| Formula | Case | Functional | Remark | Result |
|---|---|---|---|---|
| 1L Al2SeTe2 (α-In2Se3 prototype, bottom→top Te-Al-Se-Al-Te) | fixed-lattice homogeneous switching | GGA-PBEsol | not checked against measurements; the gap closes away from the polar form, so it's sensitive to the k-mesh | switching barrier 169.51 meV per 5-atom cell |
| an α-In2Se3-type monolayer of Ga2S2Se (S-Ga-S-Ga-Se from the bottom) | the polar form is the one with its fourfold metal below, uniform polarization reversal at fixed lattice | r²SCAN+rVV10 | not checked against measurements | switching barrier (from the polar form) 82.91 meV per 5-atom cell; switching barrier (back from the reversed form) 53.39 meV per 5-atom cell |
| Al2S2Se monolayer, α-In2Se3 structure, sulfur-aluminum-sulfur-aluminum-selenium from the bottom | coherent reversal path at constant lattice, polar (tetrahedral site at bottom) form | HSE06 on r²SCAN+rVV10 geometries | not checked against measurements; not at this method's own saddle | switching barrier (from the polar form) 208.68 meV per 5-atom cell |